Compound, Method, Remark, Result
CH₃N* → CH₂N* + H* on the Si-terminated NbSi₂(101̄2) surface, optB88-vdW//rev-vdW-DF2, the same calculation in rev-vdW-DF2 missed its lab check; the surface itself rearranges, activation energy from the adsorbed reactant 0.96 eV
hcp Mg, r2SCAN + Boltzmann transport, -, "ρ_a(673 K), phonon-limited 10.2 μΩ-cm; phonon-limited electrical resistivity along c at 673 K 8.61 μΩ-cm; phonon-limited electrical resistivity at 673 K, averaged over directions 9.63 μΩ-cm"